Within DFT-r2SCAN, Sm3Ga [Pm-3m] is found to have a volume per atom of 27.3 A^3/atom. Within r²SCAN+rVV10, In3Sb [P63/mmc] is found to have a volume per atom of 26.9 A^3/atom. Within DFT-r2SCAN, YPt5 [P6/mmm] is found to have a G of 80.9 GPa, a Young's modulus of elasticity of 215 GPa, a lateral contraction ratio ν of 0.33, a crystal density of 16.3 g cm⁻³, a bulk modulus under hydrostatic loading of 206 GPa and a universal anisotropy factor AU of 0.17. La5AgTi2O7S5 [Pnma] was studied in DFT-r2SCAN, where its average volume of silver atoms by Bader partitioning equals 20.6 Å³, its average volume of lanthanum atoms by Bader partitioning equals 19.2 Å³, its average volume of titanium atoms by Bader partitioning equals 7.5 Å³, its average volume of oxygen atoms by Bader partitioning equals 13.3 Å³ and its average volume of sulfur atoms by Bader partitioning equals 26.8 Å³. Within DFT-r2SCAN, AuZn2Ga8 [C2/m] is found to have a g(EF) of 0.28 per eV per atom. Within DFT-r2SCAN, MoCr2B4 [Immm] is found to have a lightness in the CIE L*a*b* color space of 79, a redness (a*) of 2, a CIELAB b* of 7 and a C*ab of 7. Within DFT-r2SCAN, Li2HgSiO4 [I-42m] is found to have a volume per atom of 11.1 A^3/atom. InAl4Se7 [Pmn21] was studied in r²SCAN+rVV10, where its magnetization M equals 0.00 μ_B/atom. K3TeO4F [P-43m] was studied in DFT-HSE06, where its calculated Eg^dir equals 5.08 eV, its calculated energy gap including spin-orbit interaction equals 5.07 eV and its calculated SOC-corrected minimum direct gap equals 5.07 eV. CrVO3 [R-3] was studied in r²SCAN+U shifted to the HSE06 gap, where its optical absorption edge at 1 μm⁻¹ (direct transitions only) equals 2.78 eV, its calculated blueshift of the absorption onset from the bandgap equals 0.03 eV, its optical absorption edge at 10 μm⁻¹ (direct transitions only) equals 2.82 eV, its α_dir(589 nm) equals 0.00 per μm and its maximum theoretical PV efficiency for a 0.5-micrometer-thick absorber (direct absorption only) equals 7.1 %. Within DFT-r2SCAN, Ca2Ni2P [C2/c] is found to have a bulk resistivity times mean free path along the axis where the product is largest of 78.9 ×10⁻¹⁶ Ω m². Within DFT-r2SCAN, AgMgF3 [Pnma] is found to have an electric field gradient Vzz at Ag of -2.81 ×10²¹ V/m², a quadrupole asymmetry parameter for silver of 0.13, an electric field gradient Vzz at Mg of 0.081 ×10²¹ V/m², a quadrupole asymmetry parameter for magnesium of 0.65, a size of the Mg NMR quadrupolar coupling CQ of 0.388 MHz and a highest Mg NQR frequency of 0.109 MHz.